First-principles data

Task: estimate the ωB97M-V//PBE0-D3(BJ) result for the gas-phase reaction Mo(NH2)5 → Mo(NH2)4 + NH2 (remark: not checked against measurements).
Answer: BDE at 298 K 247.5 kJ/mol, reaction free energy at 298 K and 1 bar 206 kJ/mol, reaction free energy at 500 K and 1 bar 179 kJ/mol and reaction free energy at 700 K and 1 bar 153 kJ/mol

Task: estimate the DFT (r2SCAN) result for Cl_O in amorphous In-Ga-Zn-O (In:Ga:Zn = 5:1:6) (O site with Zn nearest neighbors at 1.91, 1.93, 1.94 and 1.98 Å before doping, EC − EF = 0, energies referred to ½Cl2 and ½O2) (remark: a learned potential made the glass; not checked against measurements; one site in one model; in a larger cell the conduction band may take its electrons).
Answer: E_form, charge state -1 2.99 eV

Q: What does r2SCAN+rVV10 give for the reaction C6H6 → C6H5* + H* (by C-H scission) on bare Ru(0001) (1.01 nm² cell)?
A: The transition-state Bader charge of the reacting Ru atom is 0.10 e, the transition-state Bader charge of the reacting C atom is -0.23 e and the transition-state Bader charge of the reacting H atom is -0.05 e.

Task: estimate the DFT (r2SCAN) result for an O atom (neighbours Ga at 1.94 Å (which has 4 O), Ga at 2.04 Å (5 O), In at 2.05 Å (3 O); 3.24 Å from the defect) at an O vacancy holding one H (charge 0; as H on metal; the missing O was bonded to 3 Ga; nearest metals Ga at 1.8 Å, In at 2.0 Å, Ga at 2.7 Å, Ga at 3.3 Å and Ga at 3.4 Å) in amorphous In-Ga oxide (In:Ga = 1:1) (remark: a learned potential made the glass; this form is never the stable one in HSE06).
Answer: s-projected atomic spin population (PAW sphere) 0.002 electrons and p spin population ρp inside the atom's PAW sphere 0.049 electrons

Q: What does optB88-vdW//r2SCAN+rVV10 give for the reaction O-H* + Ru(EtCp)(dmpd) → O-Ru(EtCp)* + Hdmpd (Ru(EtCp)(dmpd) = (2,4-dimethylpentadienyl)(ethylcyclopentadienyl)ruthenium) at a full inhibitor layer of acetic acid (bound by AcOH + OH* → C2H3O2* + H2O; 3.4 per nm²) on a-SiO2 with a surface OH coverage of 4.1 per nm² (slab cell with a surface area of 1.45 nm²) (remark: not checked against measurements; one patch of a glass that a learned potential made; the slab has a lower form)?
A: The adsorbed-product state energy with respect to the isolated reactants is 0.37 eV and the ΔE_rxn (separated reactants → separated products) is 1.22 eV.

Task: estimate the DFT (LDA) result for wz-ZnO:Na,B with 4.17% Na and 4.17% B as percentages of all cation sites (cell and ions relaxed to zero stress, one Zn44Na2B2O48 SQS cell, single ferroelectric domain) (remark: not checked against measurements).
Answer: piezoelectric coefficient e33 1.24 C m⁻², piezoelectric coefficient e31 -0.63 C m⁻², piezoelectric coefficient e15 -0.52 C m⁻² and clamped-film piezoelectric coefficient e31,f -1.25 C m⁻²

Task: estimate the scalar-relativistic MP2 result for a pair of neutral Ga and Sn atoms in vacuum (lowest state found, E(AB) − E(A) − E(B)) (remark: not checked against measurements).
Answer: V(r = 0.8 Å) 451.6 eV, V(r = 0.9 Å) 279.8 eV, V(r = 1 Å) 171.9 eV, V(r = 1.1 Å) 106.4 eV, V(r = 1.2 Å) 66.78 eV and V(r = 1.3 Å) 42.48 eV

Q: What does r2SCAN on HSE06 geometries give for the vacancy–chlorine complex (VO–ClO) in monoclinic ZrO2 (space group P21/c) (charge -2, spin 1/2, on the O site with 4 Zr at a mean 2.21 Å and the O site with 3 Zr at a mean 2.09 Å, about C1 symmetry, nucleus: Zr with 5 O at 2.13 to 2.45 Å and 1 Cl at 2.41 Å, 3.19 Å from the atom with the most spin) (remark: hardly checked against measurements for such a metal; the orbital term is left out, and may be large; the isotropic part lacks core polarization; in a test radical the isotropic part was over 25% off the all-electron value)?
A: The Zr-91 spin-dipolar hyperfine constant A_dip (A∥ = A_iso + 2A_dip) is 5.60 MHz.

Q: What does r2SCAN+rVV10//rev-vdW-DF2 give for the HCHO* → CH2* + O* step on the Si-terminated RhSi(011) slab (MnP prototype, axes b < a < c) (remark: the same calculation in rev-vdW-DF2 missed its lab check)?
A: The activation energy from the adsorbed reactant is 1.35 eV and the Ea,app (from the gas-phase reactant) is -0.51 eV.

Task: estimate the ωB97M-V/SMD//B3LYP-D4 with 12 explicit outer waters result for the aqueous-phase ligand substitution [YF2(H2O)6]⁺ + F⁻ → [YF3(H2O)4] + 2 H2O (remark: this method missed its lab check; the method's mean absolute error on like measurements is 1.8 log units).
Answer: decadic logarithm of the complexation constant at 25 °C 1.3 and standard Gibbs free energy of reaction at 25 °C -7.4 kJ/mol

Q: What does LAK on r2SCAN geometries give for an In atom (bonded to 6 O at 2.13 to 2.28 Å) in amorphous In-Ga-Zn oxide (In:Ga:Zn = 3:1:2) (defect-free, quenched sample 7) (remark: such values missed their lab check, which had only other elements; a learned potential made the glass)?
A: The ¹¹⁵In quadrupolar coupling constant C_Q is 74 MHz.

Task: estimate the DFT (r2SCAN) result for a copper substitutional on zirconium (CuZr) in ordered Hf0.5Zr0.5O2 (space group P21) (ordered phase of the alloy).
Answer: shortest Cu–O bond length, q = -1 1.97 Å, Cu off-site displacement, q = -1 0.30 Å, shortest Cu–O bond length, q = -3 1.90 Å and Cu off-site displacement, q = -3 0.96 Å

Q: What does HSE06 on r2SCAN geometries give for an O atom (bonded to 2 Ga and 1 Zn; 2.93 Å from the defect) at interstitial H (charge -1; as H on metal; nearest metals Zn at 1.8 Å, In at 1.9 Å, Zn at 2.9 Å, Ga at 3.0 Å and Zn at 3.2 Å) in amorphous In-Ga-Zn oxide (In:Ga:Zn = 1:1:2) (remark: such values missed their lab check; a learned potential made the glass; usually not the lowest form at this charge)?
A: The ¹⁷O quadrupolar coupling constant C_Q is 5.02 MHz.

Q: What does r2SCAN+rVV10 give for a T-phase (P4mm) PbTiO3 (001) layer between two grounded Pt (001) contacts (17 cation planes thick, ending in PbO, fcc Pt strained to fit the film, abrupt single-domain model, with La in place of all the outermost cations at its top interface, polarized away from the top interface, planes counted from the interface that the polarization points away from) (remark: not checked against measurements)?
A: The Fermi-level density of states of cation layer 13 is 0.00029 per eV per cation, the Fermi-level density of states of cation layer 14 is 0.00050 per eV per cation, the Fermi-level density of states of cation layer 15 is 0.0037 per eV per cation, the Fermi-level density of states of cation layer 16 is 0.013 per eV per cation and the Fermi-level density of states of cation layer 17 is 0.067 per eV per cation.

Task: estimate the hybrid DFT (HSE06) result for interstitial C near the interface of SiO2 on the polar faces of 4H-SiC (0.6 Å into the amorphous SiO2 from interface 2, the C face, (000-1), of 4H-SiC against SiO2, bonded to 1 C + 2 O at charge +2, bonded to 1 C + 1 H + 1 O + 1 Si at charge -2) (remark: one site in one model).
Answer: net spin moment, q = +1 1 μB, nearest-neighbour distance of the C atom (C–O), q = +1 1.194 Å, intrinsic atomic orbital (IAO) partial charge of C in charge state +1 0.17 e and largest Hirshfeld atomic magnetic moment, on O, in charge state +1 0.32 μB

Task: estimate the PBEsol on r2SCAN geometries result for the model's 3 O atoms bonded to two Al and one Mo in the amorphous Al2O3 in a stack of Mo(110)/a-Al2O3/Mo(110) MIM structure with 6.2 added oxygen atoms per nm² (remark: atoms' shifts narrowly missed their lab check; one small model of the interface; the stack has a lower, rebuilt form; the shift's zero is unsure by a few tenths of an eV).
Answer: average initial-state O 1s core-level shift relative to the mean line in amorphous Al2O3 3 to 5.5 Å from the metal -0.08 eV, lowest O 1s binding energy shift without final-state screening, with zero at the mean line in amorphous Al2O3 at a distance of 3 to 5.5 Å from the metal -0.29 eV and upper end of the range of initial-state O 1s XPS shifts relative to the mean line 3 to 5.5 Å away from the metal in amorphous Al2O3 0.12 eV

Q: What does r2SCAN on HSE06 geometries give for a boron substitutional on carbon (BC) in 3C-SiC (3C polytype, charge +1, spin 1, about C3v symmetry, nucleus: Si with 4 C at 1.88 to 1.89 Å, 3.64 Å from the atom with the most spin, mean of 3 alike) (remark: the ground state is unsure)?
A: The spin-up minus spin-down electron count in the atom's Voronoi cell is -0.001 electrons.

Task: estimate the ωB97M-V//ωB97X-D3(BJ) result for gaseous RhBr3⁻ (anion of: rhodium tribromide) (remark: a ground state's spin is unsure).
Answer: lowest-energy spin multiplicity 4

Q: What does DFT (PBEsol) give for a gold substitutional on ruthenium (AuRu) in B2 AlRu (space group Pm-3m) (remark: not checked against measurements)?
A: The principal value of the isotropic elastic dipole tensor, P (positive = expansive) is 4.3 eV.

Q: What does PBEsol on r2SCAN geometries give for Ag on Co's site in CoSi2 (space group Fm-3m) (remark: not checked against measurements)?
A: The defect formation energy of dissolved Ag, chemical potentials fixed by bulk Ag and bulk Co is 2.89 eV.

Task: estimate the transition-state theory on RPBE with r2SCAN+rVV10's prefactor result for a single iridium adatom on the bare NiSi(010) surface indexed in the Pnma setting with b as the smallest lattice parameter (remark: the same calculation in r2SCAN+rVV10 missed its lab check on barriers; the adatom is metastable, as it's lower once it enters or rearranges the surface; probably depends on the cell's size; the thin slab distorts; the surface is metastable, as it has a lower form).
Answer: hopping rate per path in the second easiest direction at 25 °C 6.8e-37 s⁻¹, hopping rate per path in the second easiest direction at 100 °C 4.3e-27 s⁻¹, hopping rate per path in the second easiest direction at 250 °C 6.5e-16 s⁻¹ and hopping rate per path in the second easiest direction at 400 °C 1e-09 s⁻¹

Q: What does RPBE//rev-vdW-DF2 give for Cl atom transfer from adsorbed SiCl3N(CH3)2 to the Si-terminated C54-TiSi2(111) surface, leaving SiCl2N(CH3)2*?
A: The Ea,app (from the gas-phase reactant) is 1.36 eV.

Q: What does DFT (r2SCAN) give for substitutional Rh on the Nb site at the maximum of the generalized stacking fault energy (GSFE) curve for 1/2[1-11] slip on the (110) plane in Nb (space group Im-3m)?
A: The Bader charge on Rh at the site closest to the fault plane is -1.52 e, the shortest interatomic distance from Rh at the site adjacent to the fault plane (closest site) is 2.708 Å, the Bader charge on Rh in the bulk-like region far from the fault is -1.51 e, the Rh nearest-neighbour distance far from the fault plane is 2.826 Å and the V_rel (far from the fault) is -5.6 Å³.

Task: estimate the PBEsol ΔSCF on HSE06 geometries result for an O atom (bonded to 2 Si at 1.61 to 1.65 Å with an angle of 135°; 3.3 Å from the defect's centre; 0.5 Å into the amorphous SiO2 from the interface) at a Si dangling bond (backed by three Si, a centre of the Pb family) (charge 0; spin moment 1 μB; 1.0 Å into the Si from the interface) in a stack of SiO2 layer on the (110) surface of silicon (remark: atoms' shifts narrowly missed their lab check; one small model of the interface; the mean of any spin-split line).
Answer: O 1s binding energy shift relative to the average inside the defect-free amorphous SiO2 -1.03 eV